Simulation summary

Rh2O3(II)-type In2O3, ε_[010] = -0.75%, uniaxial by HSE06 => computed E_g 2.51 eV [lab value: unstrained In2O3 (cubic, Ia-3): band gap 2.8 eV (direct)]
TaCoRh (C2/m), biaxially strained by -1.5% in the (001) plane, cell otherwise fixed by r²SCAN => computed E_g 0.00 eV
Na2CN2 (C2/m) by PET-OMat-S (machine-learned potential) => mean atomic volume 13.4 Å3/atom
Ba2CN2I2 (C2/m) by PBEsol => bulk modulus B 31 GPa